OH-terminated amorphous SiO$_2$ (4.1 OH nm⁻²), reaction O-H* + HfCp2Me2 → O-Hf(C5H5)2Me* + CH4 (HfCp2Me2 = bis(cyclopentadienyl)dimethylhafnium) at a full inhibitor layer of butylphosphonic acid (bound by BuPO3H2 + OH* → PC4H10O3* + H2O; 3.4 per nm²), 1.45 nm² supercell, gas pressure 10 Pa by transition-state theory on ωB97M-V//r2SCAN+rVV10 (remark: not checked against measurements; from a constrained structure, not a true saddle; one patch of a glass that a learned potential made; the slab has a lower form; with estimated vibrations) -> log10 of the rate constant of the reaction from the adsorbed state in s⁻¹ (250 °C) -18.5